crystal  space group  case  method  B_0 [GPa]
Ru2Pt7  P-31m, No. 162  -  MACE-MPA-0 (machine-learned potential)  275
Y2PtZn  P4/mmm, No. 123  -  HSE06 hybrid DFT  85
YAg2Pb2  I4/mmm, No. 139  -  PET-OMAD-S (machine-learned potential)  64
ZrRhPdCu  Pmmm, No. 47  -  r2SCAN meta-GGA  186
Lu2RuIr  Fm-3m, No. 225  -  HSE06 hybrid DFT  146
Hf2ZnAl  Amm2, No. 38  -  GGA-PBEsol  121
Cd2HgZn2Te5  I-4m2  -  PET-MAD-S 1.6+D3(BJ) (machine-learned potential)  44
Zr2Pt6B  Fm-3m, No. 225  same cell size and shape as V2Pt6B  MACE-MPA-0 (machine-learned potential)  286